Computed values

compound & symmetry & system & method & remark & result \\
\hline
MgCdSn2As4 & I-4 & (1 1 0) surface, CdSnAs2 termination above MgSnAs2, from the bulk band edges & HSE06 & - & conduction band minimum below the vacuum level 4.58 eV \\
Lu0.75Bi0.25VO4 & I41/a & random alloy & r²SCAN & - & ΔH_mix 5.2 meV atom⁻¹; regular-solution coefficient of the mixing energy 0.167 eV per shared site; crystal density 7.09 g/cm³; volume expansion relative to Vegard's rule 0.0 % \\
Sc3MgRu2 & P4/mmm & (1 0 0) surface, a half-occupied layer of MgRu2 termination above 3 Sc & r²SCAN & - & azimuthally averaged tensile surface stress 0.9 N/m \\
sphalerite-type CdSe & - & point defect V_Se & HSE06 & - & (0/+2) thermodynamic transition level above the valence band edge 1.29 eV; (0/+2) thermodynamic transition level below the conduction band edge 0.24 eV \\
Eu2PI & R-3m & (0001) surface, ending in half a plane of I over Eu & r2SCAN+rVV10 & - & displacement of surface iodine atoms away from the middle of the slab -0.08 angstrom \\
brannerite-type CdV2O6 & - & point defect Cl_O, site 4i at 0.33 0 0.87, in the growth that favours it most & r2SCAN with HSE06 band edges & further charges may be stable & ΔEf(q = +1) with the Fermi energy at the VBM -1.44 eV; ΔEf(q = 0) with the Fermi energy at the VBM 0.92 eV \\
monoclinic HfO2 & P2_1/c & (La_Hf–Sc_Hf) defect complex & r²SCAN & - & pairing energy (La_Hf[-1] + Sc_Hf[-1] ⇌ (La_Hf–Sc_Hf)[-2], positive if bound) -0.11 eV \\
TlBiS2 & R-3m & point defect Tl_Bi & r2SCAN+rVV10 with HSE06 band edges & further charges may be stable & (-2/0) thermodynamic transition level above the valence band edge 0.36 eV; (-2/0) thermodynamic transition level below the conduction band edge 0.47 eV \\